one CO molecule on free-standing trigonal-prismatic (1H) monolayer MoS<sub>2</sub> with a single-ring pore of three Mo and three S columns | rev-vdW-DF2 on r2SCAN+rVV10 geometries (remark: r2SCAN+rVV10 missed its lab check on the few such cases measured; the empty sheet may be in a higher spin state; one such state, which may not be the lowest) | energy relative to the free gas when chemisorbed -1.66 eV
one Ar atom on free-standing graphene with a divacancy rebuilt as three pentagons and three heptagons | rev-vdW-DF2 on r2SCAN+rVV10 geometries (remark: r2SCAN+rVV10 missed its lab check on the few such cases measured; bonds of the sheet break open; the path crosses beside the opening; partly strain, at r2SCAN+rVV10's lattice constant) | permeation TS energy (gas-phase reference) 19.95 eV | permeation barrier from the physisorbed state 20.04 eV
one O2 molecule on free-standing graphene with a divacancy whose 4 rim atoms are replaced by N | RPBE-D3(0) on r2SCAN+rVV10 geometries (remark: r2SCAN+rVV10 missed its lab check on the few such cases measured; one such state, which may not be the lowest) | dissociative chemisorption energy relative to the free gas molecule -0.035 eV
one Ne atom on free-standing monolayer 1H-MoS2 with a vacancy of one Mo and all its six S neighbours | HSE06-D3(BJ) on r2SCAN+rVV10 geometries (remark: r2SCAN+rVV10 missed its lab check on the few such cases measured; the empty opening is metastable; partly strain, at r2SCAN+rVV10's lattice constant) | permeation TS energy (gas-phase reference) 0.37 eV | permeation barrier from the physisorbed state 0.42 eV
single H<sub>2</sub>O molecule + free-standing monolayer h-BN with a 4-atom pore (an N and its three first neighbours missing) and 6 rim atoms each terminated by one H | rev-vdW-DF2 on r2SCAN+rVV10 geometries (remark: r2SCAN+rVV10 missed its lab check on the few such cases measured; partly strain, at r2SCAN+rVV10's lattice constant) | permeation TS energy (gas-phase reference) 0.54 eV | permeation barrier from the physisorbed state 0.90 eV
one He atom on free-standing monolayer 1H-WS2 with a vacancy of one W and three of its S neighbours (cut from the upper face) | HSE06-D3(BJ) on r2SCAN+rVV10 geometries (remark: r2SCAN+rVV10 missed its lab check on the few such cases measured; the defect has reconstructed, with an atom moved to another site; partly strain, at r2SCAN+rVV10's lattice constant) | permeation TS energy (gas-phase reference) 2.05 eV | barrier to pass through the sheet from the upper-side physisorption well 2.08 eV